compound, symmetry, method, remark, formation energy [eV atom⁻¹]
ThAgLiRb2O4, "Cm, monoclinic", r2SCAN+D4, -, -2.17
OsOI2, "Immm, orthorhombic", r2SCAN+D3(BJ), -, -0.54
Cu2Ba3O5, "Immm, orthorhombic", r2SCAN, -, -2.02
In2CuPd, "Fm-3m, cubic", LDA, -, -0.22
K3RbI4Br2Cl2, "P1, triclinic", HSE06, -, -1.37
Ni2Fe3MnGe2, "Fmmm, orthorhombic", HSE06, doubtful, -0.20
Al3GaP3Sb, "P3m1, trigonal", PBEsol, -, -0.35
ZnCdBe2Se2S2, "C2, monoclinic", PBEsol, -, -0.76
InGa3Al4As8, R3m, LDA, doubtful: it includes the strain energy of another functional's geometry, -0.38
Al3CuNi2Y3, "P-62m, hexagonal", HSE06, doubtful: it includes the strain energy of another functional's geometry, -0.58
LaIrPt, Imma, optB88-vdW, -, -0.87
AgNaLa2Ba2S6, "Amm2, orthorhombic", PBEsol, -, -1.79